Calculated properties

compound & symmetry & system & functional & surface energy σ [J/m2] \\
\hline
GdAlSi & I41md & (101) surface & DFT-r2SCAN & 1.3 \\
Cu2Ga2Te3S(11-1) & C2, no. 5 & - & DFT-r2SCAN & 0.4 \\
LaBiSe & P4/nmm & (001) surface & DFT-r2SCAN & 0.6 \\
AcTiGe3 & P63/mmc & (0001) surface & DFT-r2SCAN & 1.3 \\
Pb2TeO5 & C2/c & (10-1) surface & DFT-r2SCAN & 0.5 \\
LiSnSbSe3 & P3m1 & (10-11) surface & r2SCAN+rVV10 & 0.4 \\
RhAuSn2(02-21) & P-3m1, no. 164 & - & DFT-r2SCAN & 1.0 \\
L12 NbZn3(110) & - & - & r2SCAN+rVV10 & 2.4 \\
Au2Ga2Sb & P63/mmc & (10-10) surface & DFT-r2SCAN & 0.6 \\
TbSnGe & Cmcm & (111) surface & DFT-r2SCAN & 0.8 \\
hexagonal cadmium telluride(21-30) & - & - & r2SCAN+rVV10 & 0.3 \\
Mg2CdZnS4 & I-42m & (110) surface & r2SCAN+rVV10 & 0.7 \\